Within DFT-PBE, F–Si(O)(O)–O–Si–CH3 dimers at +0.5% strain is found to have a ΔE(strain + steric) of 0.43 eV per dimer and an ionisation energy I of 5.07 eV. H–Si–Si(O)(O)–OCH3 dimers at −0.5% strain was studied in DFT-PBE, where its ΔE(strain + steric) equals 0.72 eV per dimer and its ionisation energy I equals 3.96 eV.